Simulation summary

| Formula | Case | Functional | Remark | Result |
|---|---|---|---|---|
| reaction Ti(N(CH3)2)(NH)* → Ti(N(CH3)2)N* + H* on N/Ti-terminated TiN(100) | - | r2SCAN+rVV10//rev-vdW-DF2 | this method puts whole depositions too far uphill | reaction energy with each species adsorbed separately 0.74 eV |
| bare Cu(111) surface | reaction HBpin → C6H12BO2* + H* (by C-H scission; HBpin = pinacolborane), in-plane cell area 0.88 nm² | optB88-vdW//r2SCAN+rVV10 | not checked against measurements | reaction energy from the separated reactants to the adsorbed products 0.33 eV |
| amorphous SiO2 with 4.1 OH/nm² | reaction O-[C4H12NSi]* + Hf(MeCp)2Me(OMe) → O-Hf(MeCp)2(OMe)* + [C4H12NSi]Me (Hf(MeCp)2Me(OMe) = methoxo(methyl)bis(methylcyclopentadienyl)hafnium) at a full inhibitor layer of bis(dimethylamino)dimethylsilane (bound by SiMe2(NMe2)2 + H* → SiC4H12N* + C2H7N; 2.1 per nm²), in-plane cell area 1.45 nm² | r2SCAN+rVV10 | not checked against measurements; one patch of a glass that a learned potential made; the slab has a lower form | reaction energy from the separated reactants to the adsorbed products -0.21 eV; ΔE, separated reactants → separated products -0.26 eV |
| scission of surface-bound CCHCHCHCCHCHC into surface-bound CCHCHCHC and CHCHC on Rh(111) predosed with N to 4.0 atoms/nm² | slab cell with a surface area of 1.01 nm² | optB88-vdW//rev-vdW-DF2 | not checked against measurements; the layer rearranges into a higher form than its reference, and a lower one may exist | reaction energy with each species adsorbed separately 0.13 eV |